crystal, case, method, remark, result
Si(100)-(2×1):H with one H per dimer atom, "reaction Si-H* + HfCp2Me2 → Si-Hf(C5H5)2Me* + CH4 (HfCp2Me2 = bis(cyclopentadienyl)dimethylhafnium), in-plane cell area 1.18 nm², pressure of the gas 10 Pa", transition-state theory on HSE06-D3(BJ)//r2SCAN+rVV10, r2SCAN+rVV10 missed its lab check on sticking probabilities, "log10(net TOF / s⁻¹) at 150 °C, without competing reactions -5.7; log10(net TOF / s⁻¹) at 250 °C, without competing reactions -5.0; log10(net TOF / s⁻¹) at 350 °C, without competing reactions -4.6; log10(net TOF / s⁻¹) at 450 °C, without competing reactions -4.2"
hexagonal CdS, Al interstitial, DD-RSH-CAM, a lower state may be missing; the guest may have taken a host atom's site; a charge may not be stable; this method missed its lab check on levels, emission bandwidth at 300 K for hole capture by a center of charge +2 0.41 eV
NO adsorbed on Si-terminated C49-TiSi2(021) (axes a < c < b), -, optB88-vdW//rev-vdW-DF2, the same calculation in rev-vdW-DF2 missed its lab check on binding energies; the surface itself rearranges, Gibbs adsorption energy within the harmonic approximation at 200 °C and 10 Pa -1.54 eV; Gibbs adsorption energy within the harmonic approximation at 300 °C and 10 Pa -1.28 eV; Gibbs adsorption energy within the harmonic approximation at 400 °C and 10 Pa -1.03 eV
the gas-phase reaction V(nPr)Cl3 → VCl3 + nPr, -, PBE0-D3(BJ), -, interatomic distance from vanadium to the carbon atom of the leaving ligand in the reactant 1.969 Å; total Wiberg-Mayer bond order to the leaving ligand 0.89; compliance-based force constant of the bond that breaks 222 N/m; Bader charge of the leaving ligand in the reactant -0.15 e; ΔE_elec for dissociation into unrelaxed fragments 219 kJ/mol
5-layer stack of WS2 in AbA CaC AcA BaB AbA stacking, "site letters run upward through the stack, cations lowercase and anions uppercase", LDA, not checked against measurements, "V_2 − V_1 (mean electrostatic potential at each layer's atoms, layers numbered from the bottom) 90.1 mV; V_3 − V_2 (mean electrostatic potential at each layer's atoms, layers numbered from the bottom) 0.7 mV; V_4 − V_3 (mean electrostatic potential at each layer's atoms, layers numbered from the bottom) 78.2 mV; V_5 − V_4 (mean electrostatic potential at each layer's atoms, layers numbered from the bottom) -12.2 mV"
gaseous SeH(OEt), name: ethoxohydridoselenium, ωB97M-V without VV10//ωB97X-D3(BJ), -, permanent electric dipole moment 1.42 D
"acetylacetone (enol) adsorbed on hydroxylated α-Al2O3(0001), with 15.3 bridging OH per nm²", "coverage 0.73 per nm², intact", ωB97M-V//r2SCAN+rVV10, not checked against measurements, "electronic adsorption energy ΔE_ads, exothermic negative -0.88 eV"
Cr_Mo–V_Se complex in free-standing monolayer 2H-MoSe2, -, r2SCAN+rVV10, "a lower bound, as the guest's own compounds aren't counted; not checked against measurements", formation energy at q = 0 under molybdenum-rich conditions with body-centered cubic chromium as the Cr source 2.54 eV; formation energy at q = 0 under selenium-rich conditions with body-centered cubic chromium as the Cr source 1.52 eV